First-principles data

BaPbZr2O6 [Amm2] was studied in MACE-MPA-0+D3(BJ) (machine-learned potential), where its minimum optical phonon frequency ω_min at the Γ point (imaginary modes negative) equals -38.26 cm^-1.
LiF2H [#166] was studied in GGA-PBE, where its minimum optical phonon frequency ω_min at the Γ point (imaginary modes negative) equals 148.8 cm^-1, its mean electronic dielectric constant ε∞ equals 1.893, its static refractive index n(0) averaged over directions equals 1.376 and its birefringence (ne − no) equals 0.100. As measured, LiF2H (R-3m) has a refractive index of 1.408 (at 589 nm, greatest principal value).
Within SevenNet-l3i5 (machine-learned potential), LiInSnO4 [#26] is found to have a minimum optical phonon frequency ω_min at the Γ point (imaginary modes negative) of 53.60 cm^-1.
Within PET-OMat-S (machine-learned potential), NbSiP [#129] is found to have a minimum optical phonon frequency ω_min at the Γ point (imaginary modes negative) of 142.7 cm^-1.
Within GGA-PBE, InGaAl2N4 [#111] is found to have a minimum optical phonon frequency ω_min at the Γ point (imaginary modes negative) of 152.1 cm^-1.
Within revPBE, Sn2N2S [#71] is found to have a minimum optical phonon frequency ω_min at the Γ point (imaginary modes negative) of -75.16 cm^-1.
Within r²SCAN, D03 Mg3La is found to have a minimum optical phonon frequency ω_min at the Γ point (imaginary modes negative) of 170.5 cm^-1.
Within LDA, Ga2AlSbAs2 [#119] is found to have a minimum optical phonon frequency ω_min at the Γ point (imaginary modes negative) of 58.48 cm^-1.
Within GGA-PBEsol, MgBeO2 [#156] (+1.5% uniaxial strain along [1-100], other dimensions held) is found to have a minimum optical phonon frequency ω_min at the Γ point (imaginary modes negative) of 211.0 cm^-1, a mean electronic dielectric constant ε∞ of 3.132 and a static refractive index n(0) averaged over directions of 1.770.
Within GGA-PBEsol, Cs2FCl [#166] (+2.4% biaxial strain in the (0001) plane) is found to have a minimum optical phonon frequency ω_min at the Γ point (imaginary modes negative) of 45.62 cm^-1.
ScBiO2Te [#107] (-3% biaxial strain in the (110) plane, other dimensions held) was studied in GGA-PBEsol, where its minimum optical phonon frequency ω_min at the Γ point (imaginary modes negative) equals 72.76 cm^-1.
Within MACE-MPA-0+D3(BJ) (machine-learned potential), W2Mo2S7Se [#8] is found to have a minimum optical phonon frequency ω_min at the Γ point (imaginary modes negative) of 26.52 cm^-1.
AgAu2 [Immm] (-4.5% biaxial strain in the (001) plane, other dimensions held) was studied in PET-OMat-S (machine-learned potential), where its minimum optical phonon frequency ω_min at the Γ point (imaginary modes negative) equals 81.72 cm^-1.
Mg2CdZnO4 [#6] was studied in MACE-MPA-0 (machine-learned potential), where its minimum optical phonon frequency ω_min at the Γ point (imaginary modes negative) equals 72.32 cm^-1.
Sr2PbRuO6 [#123] was studied in SevenNet-0 (machine-learned potential), where its minimum optical phonon frequency ω_min at the Γ point (imaginary modes negative) equals -195.3 cm^-1.
Within MACE-MPA-0 (machine-learned potential), Ta3IrSi4 [Pm] (remark: doubtful: it relaxed to a cell whose proportions differ from the given one's by over 8%) is found to have a minimum optical phonon frequency ω_min at the Γ point (imaginary modes negative) of 42.21 cm^-1.
rhombohedral moly disulfide (+0.75% biaxial strain in the (0001) plane) was studied in GFN1-xTB (tight binding) (remark: doubtful: it relaxed to a cell whose proportions differ from the given one's by over 8%), where its minimum optical phonon frequency ω_min at the Γ point (imaginary modes negative) equals 236.4 cm^-1.
Li5NCl2 [#166] (+0.75% uniaxial strain along [1-100]) was studied in GGA-PBEsol, where its minimum optical phonon frequency ω_min at the Γ point (imaginary modes negative) equals 102.9 cm^-1, its mean electronic dielectric constant ε∞ equals 3.725 and its static refractive index n(0) averaged over directions equals 1.930.
Within GFN1-xTB (tight binding), AlB5N3P3 [#5] is found to have a minimum optical phonon frequency ω_min at the Γ point (imaginary modes negative) of -136.7 cm^-1.
GaAlSb2 [P3m1] was studied in PET-MAD-S 1.6 (machine-learned potential), where its minimum optical phonon frequency ω_min at the Γ point (imaginary modes negative) equals 40.55 cm^-1.
cristobalite-type germanium(IV) oxide [#92] (+2.4% biaxial strain in the (001) plane, other dimensions held) was studied in PET-OMat-S (machine-learned potential), where its minimum optical phonon frequency ω_min at the Γ point (imaginary modes negative) equals 53.35 cm^-1.
SbNiS3 [#12] was studied in rVV10, where its minimum optical phonon frequency ω_min at the Γ point (imaginary modes negative) equals 58.58 cm^-1.
MnZnOS [#156] (-0.75% uniaxial strain along [0001]) was studied in GGA-PBE, where its minimum optical phonon frequency ω_min at the Γ point (imaginary modes negative) equals 76.07 cm^-1.
PtPdNi2 [#99] was studied in PET-OMat-S (machine-learned potential), where its minimum optical phonon frequency ω_min at the Γ point (imaginary modes negative) equals 99.35 cm^-1.
β-nickel diarsenide was studied in GGA-PBEsol, where its minimum optical phonon frequency ω_min at the Γ point (imaginary modes negative) equals 117.1 cm^-1.
Within MEAM (force field), CoFe [P-6m2] (-1.5% biaxial strain in the (0001) plane) is found to have a minimum optical phonon frequency ω_min at the Γ point (imaginary modes negative) of 145.4 cm^-1.
vacancy-ordered double perovskite rubidium hexachloropalladate(IV) was studied in GGA-PBE, where its minimum optical phonon frequency ω_min at the Γ point (imaginary modes negative) equals 36.65 cm^-1, its mean electronic dielectric constant ε∞ equals 3.364, its static refractive index n(0) averaged over directions equals 1.834 and its birefringence (ne − no) equals 0.000.
Co2Ni2Pd [R-3m] was studied in PET-OMat-S (machine-learned potential), where its minimum optical phonon frequency ω_min at the Γ point (imaginary modes negative) equals 74.94 cm^-1.
Mg10ZnPb [#189] was studied in PET-OMat-S (machine-learned potential), where its minimum optical phonon frequency ω_min at the Γ point (imaginary modes negative) equals 45.84 cm^-1.
RuSi2 [#225] (on the lattice of CoSi2) was studied in CHGNet 0.3.0 (machine-learned potential), where its minimum optical phonon frequency ω_min at the Γ point (imaginary modes negative) equals 89.43 cm^-1.
NbAs [I41md] (on the lattice of NbP) was studied in PET-OMAD-S (machine-learned potential), where its minimum optical phonon frequency ω_min at the Γ point (imaginary modes negative) equals 159.0 cm^-1.
Within GGA-PBEsol, YScInN3 [#156] (-3% uniaxial strain along [0001]) is found to have a minimum optical phonon frequency ω_min at the Γ point (imaginary modes negative) of 115.0 cm^-1, a mean electronic dielectric constant ε∞ of 9.367, a static refractive index n(0) averaged over directions of 3.061 and a birefringence (ne − no) of -0.119.